Calculated properties

formula  symmetry  method  result
SnUSe3  P2_1/m  r2SCAN+rVV10  effective density of valence states at 300 K 1.3e+19 per cm³; distance to the next valence band of its spin 0.14 eV; distance to the valence top of the other spin 0.01 eV
Eu2MgB2O6  C2/m  r2SCAN  effective density of valence states at 300 K 1e+21 per cm³; distance to the next valence band of its spin 0.00 eV
PaGa2KBr8  P2/m  r2SCAN+rVV10  effective density of valence states at 300 K 8.1e+19 per cm³; distance to the next valence band 0.39 eV
CoSbP2O8  P-1  r2SCAN+U  effective density of valence states at 300 K 9.8e+20 per cm³; distance to the next valence band of its spin 0.00 eV; distance to the valence top of the other spin 0.00 eV
AgCoScF6  P-31c  r2SCAN+U  effective density of valence states at 300 K 8.9e+20 per cm³; distance to the next valence band of its spin 0.00 eV; distance to the valence top of the other spin 0.06 eV
ZnMg30CuO32  P4/mmm  r2SCAN  effective density of valence states at 300 K 5.3e+20 per cm³; distance to the next valence band of its spin 1.43 eV; distance to the valence top of the other spin 0.54 eV
UGa2Br6  P2_1/c  r2SCAN+U  effective density of valence states at 300 K 2.5e+20 per cm³; distance to the next valence band of its spin 0.00 eV; distance to the valence top of the other spin 0.11 eV
MgMn4O8  Pc  r2SCAN+U  effective density of valence states at 300 K 4.3e+19 per cm³; distance to the next valence band of its spin 0.26 eV; distance to the valence top of the other spin 0.17 eV
ZnEuB5O10  P2_1/c  r2SCAN  effective density of valence states at 300 K 3.4e+20 per cm³; distance to the next valence band of its spin 0.00 eV; distance to the valence top of the other spin 0.15 eV
Rb6VCl8  Fm-3m  r2SCAN+U+rVV10  effective density of valence states at 300 K 1.9e+21 per cm³; distance to the next valence band of its spin 0.00 eV; distance to the valence top of the other spin 2.40 eV
SnNpCsSe3  P2_1/m  r2SCAN+rVV10  effective density of valence states at 300 K 6.6e+19 per cm³; distance to the next valence band of its spin 0.05 eV; distance to the valence top of the other spin 0.93 eV
RuY3O6  R-3  r2SCAN  effective density of valence states at 300 K 4.6e+20 per cm³; distance to the next valence band of its spin 0.24 eV; distance to the valence top of the other spin 0.32 eV